Computed values

MgO in Fm-3m, N on O's site, net spin 2 μB at charge +1 and 1 μB at charge 0 by HISS (remark: such values missed their lab check) → ΔE_rel at q = +1, initial geometry q = 0 1.29 eV, Huang–Rhys factor for lattice relaxation after the charge-state change 0 → +1, evaluated in charge state +1 19, effective phonon energy at charge +1, +1/0 configuration coordinate 59 meV, ΔE_rel at q = 0, initial geometry q = +1 1.39 eV, Huang–Rhys factor for lattice relaxation after the charge-state change +1 → 0, evaluated in charge state 0 20, effective phonon energy at charge 0, +1/0 configuration coordinate 62 meV
w-aluminium nitride, Zn_Al-v_N, net spin moment: 1 μB for charge +1, 0 μB for charge 0 by HISS (remark: such values missed their lab check) → ΔE_rel at q = +1, initial geometry q = 0 1.16 eV, Huang–Rhys factor for lattice relaxation after the charge-state change 0 → +1, evaluated in charge state +1 35, effective phonon energy at charge +1, +1/0 configuration coordinate 29 meV, ΔE_rel at q = 0, initial geometry q = +1 1.27 eV, Huang–Rhys factor for lattice relaxation after the charge-state change +1 → 0, evaluated in charge state 0 32, effective phonon energy at charge 0, +1/0 configuration coordinate 35 meV